Simulation summary

crystal & space group & method & result \\
\hline
Ge3As2Se6 & R-3m & G₀W₀@r2SCAN & bandgap calculated with G0W0 0.51 eV \\
AsIn4Sb3 & I-42m & HSEsol & cell volume per atom 32 Å3/atom \\
B2Ba2CdO6 & C2/m & r2SCAN+U ΔSCF, scaled to measurement & predicted lowest Ce³⁺ 4f → 5d excitation energy 3.47 eV \\
scandium zinc nitride (Sc2ZnN) & Cmcm & DFT (PBEsol) & G 66 GPa; Young's modulus 167 GPa \\